Compound & Symmetry & Functional & Remark & Result \\
\hline
CaZnUO5 & Pm & r2SCAN meta-GGA & - & net magnetic moment 0.0 μB per atom \\
PtPdCo$_{2}$ & P-6m2, No. 187 & r2SCAN meta-GGA & - & bulk modulus 217 GPa \\
NiHf2N3 & C2/m & r2SCAN meta-GGA & the magnetic order is undecided & largest atomic moment 0.94 μB; magnetisation 0.15 T; lead of parallel spins over the best other order -0.3 meV per magnetic atom \\
Ag$_{2}$Ge$_{2}$RuS$_{5}$ & P1, No. 1 & r2SCAN+rVV10 & - & density 5.30 g/cm³; energy above competing phases 88 meV/atom; cohesive energy 3.97 eV/atom; states at Fermi level 0.08 per eV per atom \\
MoNiIrSi2 & P-1 & r2SCAN meta-GGA & - & volume 13 Å³ per atom \\
Ga$_{2}$ZnGeP$_{4}$ & I-4, No. 82 & a fit to the RPA's screening (on r2SCAN's bands) & - & inverse range of the screening 1.25 Å⁻¹ \\
VMgO$_{2}$ & C2/m, No. 12 & r2SCAN+U & - & volume 10 Å³ per atom \\
MnVO3 & Cc & r2SCAN+U & - & theoretical least direct gap 0.66 eV \\
Ga$_{2}$BeSiN$_{4}$ & C222$_{1}$, No. 20 & r2SCAN meta-GGA & - & density 4.76 g/cm³; energy above competing phases 69 meV/atom; cohesive energy 5.12 eV/atom \\
FeCoGe2 & R-3m & r2SCAN meta-GGA & - & density 7.04 g/cm³; energy above competing phases 25 meV/atom; cohesive energy 4.38 eV/atom; states at Fermi level 0.18 per eV per atom \\
Mn3Co4Ge6 & Cmm2 & r2SCAN meta-GGA & - & density 8.06 g/cm³; energy above competing phases 118 meV/atom; cohesive energy 4.07 eV/atom; states at Fermi level 0.28 per eV per atom \\
BF$_{6}$P & P2$_{1}$/c, No. 14 & r2SCAN+rVV10 & - & theoretical least direct gap 6.15 eV \\